Calculated properties

Formula & Symmetry & Case & Method & E(ε) − E(0) [meV atom⁻¹] & Axial stress under uniaxial loading (tensile positive) [GPa] \\
\hline
monoclinic Ga₂Al₂As₃Bi & Pm & under uniaxial strain of +0.5% in the [100] direction & RPBE & 0.175 & 0.408 \\
hexagonal SiGe & P6̄m2 & +2% uniaxial deformation along [112̄0], cell otherwise fixed & PBEsol & 4.107 & 3.162 \\